Q: What does PBE give for B4 Sc1 W1 [Immm, No. 71]?
A: The magnetic moment is 0.0 μ_B/atom.

Task: estimate the PBE result for Hf3GeO8 [P2].
Answer: magnetic moment 0.0 μ_B/atom

Q: What does r²SCAN+rVV10 give for CrO(OH) (chromium oxyhydroxide) [Pca2_1, No. 29]?
A: The magnetic moment is 0.0 μ_B/atom.

Q: What does r²SCAN give for LaFeC2 [Amm2]?
A: The magnetic moment is 0.0 μ_B/atom.

Task: estimate the r²SCAN+rVV10 result for zinc-blende beryllium polonide.
Answer: magnetic moment 0.0 μ_B/atom

Task: estimate the r²SCAN result for B1 Mg1 Rh6 Ti1 [F-43m, No. 216].
Answer: magnetic moment 0.0 μ_B/atom

Task: estimate the r²SCAN result for Ca1 F6 Hf1 [P-31c, No. 163].
Answer: magnetic moment 0.0 μ_B/atom

Task: estimate the r²SCAN+rVV10 result for Li10 Pd3 Si2 [Cm, No. 8].
Answer: magnetic moment 0.0 μ_B/atom

Task: estimate the PBE result for half-Heusler ZrCoAs.
Answer: magnetic moment 0.0 μ_B/atom

Q: What does r²SCAN give for Bi2 Fe1 Na1 S5 [Cccm, No. 66]?
A: The magnetic moment is 0.0 μ_B/atom.

Q: What does HSEsol give for NaScSe2 [R-3m]?
A: The magnetic moment is 0.0 μ_B/atom.

Q: What does r²SCAN+rVV10 give for Mn1 O5 P1 V1 [C2/c, No. 15] (remark: the magnetic order is undecided)?
A: The magnetic moment is 0.0 μ_B/atom.

Task: estimate the r²SCAN result for Cl25 K4 La7 [Pm, No. 6].
Answer: magnetic moment 0.0 μ_B/atom

Task: estimate the r²SCAN+rVV10 result for Hf6Zr2B3Te6 [R-3m].
Answer: magnetic moment 0.0 μ_B/atom

Task: estimate the HSE06 result for Gd1 Na1 S4 Si1 [Pnma, No. 62].
Answer: magnetic moment 1.0 μ_B/atom

Task: estimate the r²SCAN result for Li2SiF6 (lithium hexafluorosilicate) [P321, No. 150].
Answer: magnetic moment 0.0 μ_B/atom

Task: estimate the PBEsol result for LiBO2 (lithium metaborate) [Cmc2_1, No. 36].
Answer: magnetic moment 0.0 μ_B/atom

Task: estimate the r²SCAN result for Cs4BS2I3 [P-62m].
Answer: magnetic moment 0.0 μ_B/atom

Task: estimate the r²SCAN+rVV10 result for Se3 Sn1 Ti1 [Pnma, No. 62].
Answer: magnetic moment 0.0 μ_B/atom

Task: estimate the r²SCAN result for D023 MgAg3.
Answer: magnetic moment 0.0 μ_B/atom

Task: estimate the r²SCAN result for Na4RhH5 [I4].
Answer: magnetic moment 0.0 μ_B/atom

Q: What does r²SCAN give for Mg4 Pr1 Zn1 [R3m, No. 160] (remark: 4f moments left out)?
A: The magnetic moment is 0.0 μ_B/atom.

Task: estimate the r²SCAN+rVV10 result for Pd1 S1 Se1 [Cc, No. 9].
Answer: magnetic moment 0.0 μ_B/atom

Task: estimate the r²SCAN+rVV10 result for Pd2Se3S [P-1].
Answer: magnetic moment 0.0 μ_B/atom

Task: estimate the r²SCAN result for As1 Co1 O3 Sc1 Sr2 [P4/nmm, No. 129] (remark: the magnetic order is undecided).
Answer: magnetic moment 0.1 μ_B/atom

Task: estimate the PBE result for Cs1 Cu1 S4 W1 [I-4, No. 82].
Answer: magnetic moment 0.0 μ_B/atom

Q: What does r²SCAN give for Fe1 Ni2 Pt1 [P4/mmm, No. 123]?
A: The magnetic moment is 1.3 μ_B/atom.

Task: estimate the r²SCAN+U result for F5 Mn2 [Immm, No. 71].
Answer: magnetic moment 0.0 μ_B/atom

Q: What does r²SCAN give for Au1 Lu1 S2 [P2_1/c, No. 14]?
A: The magnetic moment is 0.0 μ_B/atom.

Q: What does r²SCAN+rVV10 give for half-Heusler MgCuBi?
A: The magnetic moment is 0.0 μ_B/atom.

Q: What does r²SCAN give for Mo2 Na1 Nb1 Se3 [P2_1/m, No. 11]?
A: The magnetic moment is 0.0 μ_B/atom.

Q: What does r²SCAN+rVV10 give for Br2 F1 Mo1 [Pmmn, No. 59]?
A: The magnetic moment is 0.0 μ_B/atom.